r2SCAN+rVV10 predicts that the etch step Cl2(g) → Cl (on 1 O) + Cl (on 2 Ga), with the surface's O-Ga formed (Cl2 breaking its Cl-Cl bond) on bare β-Ga2O3(010) (1.37 nm² cell) (remark: the surface is metastable, as it has a lower form; charges from the smooth valence density) has a net Bader charge on the Ga atom involved in the reaction at the transition state of 1.85 e and a net Bader charge on the O atom involved in the reaction at the transition state of -1.04 e.
r2SCAN+rVV10 gives the reaction SiH4(g) → SiH3* + H* (dissociative adsorption; SiH3 goes to the As atom and H to the Ga atom) at two top atoms that face each other across a trough (bare Ga and bare As) on clean GaAs(110) surface (slab model with a 1.35 nm² lateral cell) a net Bader charge of the reacting Ga atom at the saddle point of 0.82 e, a net Bader charge of the reacting As atom at the saddle point of -0.92 e, a net Bader charge of the reacting Si atom at the saddle point of 2.53 e and a net Bader charge of the reacting H atom at the saddle point of -0.45 e.